At the HSE06 hybrid DFT level, interstitial H near the monoclinic HfO$_2$(001)/amorphous SiO$_2$ interface (0.5 Å into the amorphous SiO2 from interface 2, bonded to 1 O at charge +1, bonded to 2 Hf at charge -1) (remark: one site in one model; the H stays a proton, with its electrons on the stack's own atoms; this method missed its lab check) shows an isotropic Hf-177 hyperfine coupling constant of the atom with the largest spin density, charge state 0 of 157.4 MHz.
At the HSE06+D3(BJ) level, an O vacancy near the interface of amorphous HfO$_2$ on monolayer MoS$_2$ (3.1 Å into the amorphous HfO2 from interface 1, at a site bonded to 3 Hf) (remark: one site in one model; this method missed its lab check) shows an isotropic Hf-177 hyperfine coupling constant of the atom with the largest spin density, charge state +1 of 266.5 MHz.